First-principles data

Formula & System & Method & Remark & Energy change on dissociation at 0 K [eV] \\
\hline
reaction SbF⁺(g) → Sb⁺(g) + F(g) & - & ωB97M-V//ωB97X-D3(BJ) & not checked against measurements; an atom's spin-orbit lowering may be too small & 4.18 \\
gas-phase dissociation GaMe(NH2)2⁺ → Ga(NH2)2⁺ + CH3 & - & ωB97M-V//ωB97X-D3(BJ) & not checked against measurements & 1.30 \\
gas-phase dissociation GaMe(SH)⁺ → Ga(SH) + CH3⁺ & - & ωB97M-V//ωB97X-D3(BJ) & not checked against measurements & 4.27 \\
gas-phase dissociation Mo(PMe3)⁺ → Mo + PMe3⁺ & - & ωB97M-V//ωB97X-D3(BJ) & not checked against measurements & 3.32 \\
VCl⁻ → Cl⁻ + V (gas phase) & - & ωB97M-V//ωB97X-D3(BJ) & not checked against measurements; a ground state's spin is unsure & 1.86 \\
gas-phase dissociation Ge(hmds)⁻ → Ge⁻ + hmds & hmds: bis(trimethylsilyl)amido & ωB97M-V//ωB97X-D3(BJ) & not checked against measurements & 3.37 \\
the gas-phase dissociation ZrOBr2⁻ → ZrBr2 + O⁻ & - & ωB97M-V//ωB97X-D3(BJ) & not checked against measurements & 8.22 \\
gas-phase dissociation GaMe2(NHMe)⁻ → GaMe(NHMe) + CH3⁻ & - & ωB97M-V//ωB97X-D3(BJ) & not checked against measurements; the ion is at best metastable & 2.90 \\
cleavage of free SiFClI2⁺ into SiFI2 and Cl with the charge retained on the Cl fragment & - & ωB97M-V//ωB97X-D3(BJ) & not checked against measurements & 7.97 \\
gas-phase dissociation SiCl(OMe)3⁺ → Si(OMe)3⁺ + Cl & - & ωB97M-V//ωB97X-D3(BJ) & not checked against measurements & 1.26 \\
the gas-phase dissociation BiBr3⁻ → BiBr2⁻ + Br & - & ωB97M-V//ωB97X-D3(BJ) & not checked against measurements & 2.42 \\
SO(OH)⁺ formation from gaseous SO2(OH)⁺ by neutral loss of O & - & ωB97M-V//ωB97X-D3(BJ) & not checked against measurements & 2.92 \\
CI⁺ formation from gaseous CI2⁺ by neutral loss of I & - & ωB97M-V//ωB97X-D3(BJ) & not checked against measurements & 2.36 \\
the gas-phase dissociation Rh(EtCp)2⁻ → Rh(EtCp)⁻ + EtCp & - & ωB97M-V//ωB97X-D3(BJ) & not checked against measurements; a ground state's spin is unsure & 3.54 \\
the gas-phase dissociation VH⁺ → V + H⁺ & - & ωB97M-V//ωB97X-D3(BJ) & not checked against measurements; a ground state's spin is unsure & 9.01 \\
the gas-phase dissociation RhCp(CO)(OH2)⁻ (in loosely held pieces) → RhCp(OH2)⁻ (as loosely held pieces) + CO & - & ωB97M-V//ωB97X-D3(BJ) & not checked against measurements & 2.71 \\
gas-phase dissociation GeH2(NMe2)⁻ → GeH2 + NMe2⁻ & - & ωB97M-V//ωB97X-D3(BJ) & not checked against measurements & 3.09 \\
the gas-phase dissociation WCp(CO)2(NO)⁺ → W(CO)2(NO)⁺ + Cp & - & ωB97M-V//ωB97X-D3(BJ) & not checked against measurements & 5.18 \\
breakup of the free MgBr⁺ molecular ion into atomic magnesium and Br⁺ & - & ωB97M-V//ωB97X-D3(BJ) & not checked against measurements & 6.57 \\
gas-phase dissociation tBuCl⁺ → CH3CCl(CH2)CH3⁺ (rearranged) + H & parent molecule: tert-butyl chloride & ωB97M-V//ωB97X-D3(BJ) & not checked against measurements; the ion is at best metastable & 0.90 \\
BH2⁺ formation via neutral loss of CF3 from BH2(CF3)⁺ in the gas phase & - & ωB97M-V//ωB97X-D3(BJ) & not checked against measurements & 1.10 \\
gas-phase dissociation Ni(EtCp)F⁻ → NiF⁻ + EtCp & - & ωB97M-V//ωB97X-D3(BJ) & not checked against measurements; the double hybrid and the other functionals disagree; a ground state's spin is unsure; an electronic state is unsure & 3.28 \\
gas-phase dissociation MoOCl(OiPr)⁺ → MoO(OiPr)⁺ + Cl & - & ωB97M-V//ωB97X-D3(BJ) & not checked against measurements & 3.74 \\
gas-phase dissociation SiCl(OMe)3⁺ → SiCl(OMe)2⁺ + OCH3 & - & ωB97M-V//ωB97X-D3(BJ) & not checked against measurements & 1.86 \\